DFT results

r²SCAN run on cubic Laves phase HfW₂ finished: magnetization M = 0.00 Bohr magnetons per atom
r2SCAN+rVV10 run on Mg₂HgTe₃ (Cc) finished: density ρ = 5.17 g/cc, energy relative to competing phases = 12 meV/atom, cohesion energy = 2.71 eV per atom
r2SCAN+rVV10 run on titanium(IV) bromide (P2₁/c) finished: magnetization M = 0.00 Bohr magnetons per atom
r2SCAN+rVV10 run on ZnBe₃Te₄ (P4̄3m) finished: formation energy = -0.46 eV per atom